DFT results

| compound | symmetry | case | theory | remark | vacuum work function [eV] |
|---|---|---|---|---|---|
| (110)-oriented Zn2ZrSc surface | P4/mmm, tetragonal | 4.6 Å film | PBEsol | - | 3.65 |
| CuAsO2 | - | neutral Cu monovacancy in a sheet, 32-atom cell | r2SCAN | doubtful | 5.13 |